DD-PBE0 on HSE06 geometries predicts that a copper substitutional on gallium in GaP (charge -1, spin 1/2, about C1 symmetry, nucleus: Cu with 4 P at 2.29 to 2.30 Å, part of the defect and with the most spin) (remark: not checked against measurements; rough, as it's sensitive to the k-mesh) has a ⁶³Cu NQCC (eQV_zz/h) of -45.6 MHz. PBEsol on HSE06 geometries gives a magnesium substitutional on silicon paired with the copper interstitial in quartz (SiO2) in #154 (charge +2, spin 3/2, about C1 symmetry, nucleus: Cu with 3 O at 1.85 to 1.94 Å, part of the defect, 3.95 Å from the atom with the most spin) (remark: not checked against measurements) a ⁶³Cu NQCC (eQV_zz/h) of 50.5 MHz. DD-PBE0 on HSE06 geometries gives a magnesium substitutional on hafnium paired with the copper interstitial in monoclinic HfO2 in #14 (charge +2, spin 1/2, about C1 symmetry, nucleus: Cu with 4 O at 1.81 to 1.84 Å, 1 Mg at 2.49 Å and 1 Hf at 2.65 Å, part of the defect, 3.57 Å from the atom with the most spin) (remark: not checked against measurements) a ⁶³Cu NQCC (eQV_zz/h) of 72.6 MHz. hybrid DFT (HSE06) predicts that Ga on Al's site next to interstitial Cu in alpha-Al2O3 in R-3c (charge 0, spin 1/2, about C3 symmetry, nucleus: Cu with 1 Ga at 2.10 Å, 6 O at 2.12 to 2.17 Å and 1 Al at 2.28 Å, part of the defect, 2.1 Å from the atom with the most spin) (remark: not checked against measurements; this charge is never the stable one) has a ⁶³Cu NQCC (eQV_zz/h) of -7.57 MHz and an asymmetry parameter η of 0.00.